Computed values

W3MoO12 [Pmm2] | DFT-r2SCAN | lowest zone-center optical phonon frequency (negative if imaginary): -221.2 1/cm
cubic SiGeC₄As₈ [P-43m] | PET-OMAD-S (machine-learned potential) | lowest zone-center optical phonon frequency (negative if imaginary): -168.2 1/cm
rhombohedral Ge₃Si [R3m], -2.25% equibiaxial strain in (0001), other strain components zero | GFN1-xTB (tight binding) | lowest zone-center optical phonon frequency (negative if imaginary): 51.63 1/cm
zinc-blende indium antimonide [F-43m], +3% (001) biaxial strain | DFT-PBEsol (remark: doubtful: differences from other cells or methods may come from unequal k-meshes, smearings or other settings) | lowest zone-center optical phonon frequency (negative if imaginary): 165.8 1/cm
tetragonal Ge₂Si [I-4m2] | DFT-r2SCAN | lowest zone-center optical phonon frequency (negative if imaginary): 91.47 1/cm
hexagonal Sc₂LuAlO₆ [P-6m2] | MACE-MPA-0+D3(BJ) (machine-learned potential) | lowest zone-center optical phonon frequency (negative if imaginary): -120.6 1/cm
cubic Pd₂AgAu [Fm-3m] | PET-OMat-S (machine-learned potential) | lowest zone-center optical phonon frequency (negative if imaginary): 114.8 1/cm
cubic SiGe₇ [P-43m], -1.6% (111) biaxial strain | Tersoff (force field) | lowest zone-center optical phonon frequency (negative if imaginary): 156.6 1/cm
rhombohedral SnSi₃ [R-3m] | DFT-PBEsol | lowest zone-center optical phonon frequency (negative if imaginary): -35.04 1/cm
BaNCSCl [P21/m], -1.5% uniaxial strain along [010] | DFT-PBE | lowest zone-center optical phonon frequency (negative if imaginary): 54.69 1/cm | mean electronic dielectric constant ε∞: 3.320 | long-wavelength refractive index n∞ averaged over polarisation directions: 1.822
indium monoselenide (InSe), 2D slab | AM05 | lowest zone-center optical phonon frequency (negative if imaginary): 36.10 1/cm
hexagonal manganese sulfide (MnS) [P6₃/mmc] | DFT (LDA) (remark: not the ground state) | lowest zone-center optical phonon frequency (negative if imaginary): 167.8 1/cm